Task: estimate the PBE result for Cl6MgNi2 in Fdd2.
Answer: maximum local magnetic moment 1.48 μB, μ_0M_s 0.00 T and energy by which FM order is favored over the best competing order -2 meV per magnetic atom

Q: What does r²SCAN+U give for Co2O6Te in P2_12_12?
A: The maximum local magnetic moment is 3.02 μB, the μ_0M_s is 0.00 T and the energy by which FM order is favored over the best competing order is -67 meV per magnetic atom.